Crystal & Space group & System & Functional & Remark & net spin moment [μB/atom] & lab value \\
\hline
Pt5Fe & No. 123 & - & r²SCAN & - & 0.83 & - \\
AlNiGd(10-10) & No. 189 & 11.8 Å thin film & GGA-PBEsol & - & 2.42 & - \\
PdMnSrAs2(100) & No. 119 & 6.2 Å thin film & r²SCAN & - & 0.76 & - \\
diiron silicide (Fe2Si) & No. 164 & (11-20)-oriented surface, 3.9 Å thin film & r²SCAN & - & 1.63 & - \\
lacunar spinel V4GeSe8 & No. 216 & - & BLYP & - & 0.33 & - \\
CoFeTaTi(110) & No. 216 & 4.2 Å thin film & r²SCAN & doubtful & 0.12 & - \\
Ga4CoRh3(110) & No. 123 & 8.4 Å thin film & HSE & - & 0.15 & - \\
FeTlK2O4 & No. 82 & - & PBEsol+SOC & not the ground state & 0.62 & - \\
NdTeCl & - & (001) slab, slab thickness of about 8 Å & PBEsol+SOC & - & 0.99 & - \\
CrAlSe3 & P21/m & sheet, 2 layers & r2SCAN+rVV10 & - & 0.60 & - \\
rubidium hexafluororuthenate(V) (RbRuF6) & - & (11-20) slab, about 8 Å thick, with chlorine in place of the outermost fluorine & HSE & - & 0.38 & - \\
V2Nb2CN3(11-20) & No. 156 & 5.8 Å thin film & HSE & - & 0.40 & - \\
Ir2V(101) & No. 141 & 3.7 Å thin film & r²SCAN & - & 0.02 & - \\
Co2Cr(010) & No. 63 & 6.4 Å thin film & AM05 & - & 0.42 & - \\
V6WO12 & R-3 & (11-20) surface, 8.9 Å film & r2SCAN+rVV10 & - & 0.63 & - \\
MnPdNi4 & P-1 & - & r²SCAN & - & 1.15 & - \\
HfTi2VO8 & Immm & - & HISS & - & 0.08 & - \\
Mn2PrGe2 & No. 139 & - & MS-PBEl & - & 1.25 & saturation moment per atom = 0.78 μB (ThCr2Si2 type, powder, 4.2 K, at 20 kOe, Faraday method) \\
Ga5Mn2(100) & No. 127 & 13.0 Å thin film & GGA-PBEsol & - & 0.65 & - \\
Pd2MnO6 & No. 162 & free-standing 2D crystal, layer number N = 1 & HSE & - & 0.33 & - \\
Al4Cu4AuAg3Mn4 & No. 215 & - & GGA-PBEsol & - & 0.90 & - \\
Pd8Fe(110) & No. 139 & 11.6 Å thin film & GGA-PBEsol & - & 0.62 & - \\
IrFe8(110) & No. 139 & 12.1 Å thin film & vdW-DF-C09 & - & 2.40 & - \\
PbAgPr & No. 186 & - & MS1 & not the ground state & 0.77 & - \\